DFT results

We ran the RPA on two polymorphs (on r²SCAN's orbitals) on monoclinic Nb3O7F [Cm, #8] and found that its RPA total-energy difference with respect to the other phase (positive if this one is higher) is 82 meV per atom.